[SevenNet-l3i5 (machine-learned potential)] RuNiAl2 (P4/mmm, tetragonal): volume = 13.1 Å³ per atom
[PET-OMAD-S (machine-learned potential)] ordered In0.5Ga0.5As (11-20) (R3m, rhombohedral), 10.6 Å film: surface energy = 0.53 J/m²
[DFT (PBEsol)] Zr2CAl MAX phase (P63/mmc): calculated band gap = 0.00 eV
[DFT (PBEsol)] MgCdSSe (11-20) (P3m1, trigonal), 8.3 Å film: surface energy = 0.42 J/m²
[PBE+D3] α-Ga2O3 (R-3c), (10-11) surface, 4.2 Å film: ionization energy = 7.03 eV
[DFT (PBEsol)] B2 nickel monoaluminide (Pm-3m, cubic), Pt dopant on a Ni site (PtNi), 1 in 16: density of states within about 0.4 eV of the Fermi level = 0.434 states/eV per atom
[PET-OMat-S (machine-learned potential)] LaFe2AsN (Cmcm, orthorhombic): formation energy = -0.74 eV per atom
[DFT (PBEsol)] AsSb3STe2Se3 (Cm, monoclinic), Ti dopant on a Sb site (TiSb) (next to 2 S, 2 Se and 1 Te), 1 in 9: substitution energy = -1.45 eV
[DFT-LDA] BaSnGe2 (001) (Cmcm, orthorhombic), 7.8 Å film: work function = 4.08 eV
[DFT (PBEsol)] WGeSi, (100) surface slab, about 8 Å thick, with Sn for the outermost Ge: work function = 4.62 eV
[PET-OMat-S+D3(BJ) (machine-learned potential)] ordered CdSe0.5Te0.5 (P3m1, trigonal), neutral Te vacancy (VTe), under +1.5% of biaxial strain in the (0001) plane, 36-atom cell, from the pure elements: formation energy = 2.50 eV
[PBE0@PBE] SiCO4 (010) (Cc, monoclinic), 3.9 Å film: ionization energy = 10.00 eV
[PW91] CoNiGeSi (100) (P2_1, monoclinic), 4.5 Å film: density of states within about 0.2 eV of the Fermi level = 0.621 states/eV per atom
[DFT (PBEsol)] wurtzite BeO (P63mc): formation energy = -2.83 eV per atom; vs measured: formation enthalpy = -610.9 kJ/mol (hexagonal, 293 K)
[PET-MAD-S 1.6 (machine-learned potential)] TaCu (P-6m2, hexagonal): volume = 15.2 Å³ per atom
[PBE+D3(BJ)] Ce2TeI2 (R-3m, rhombohedral): formation energy = -1.46 eV per atom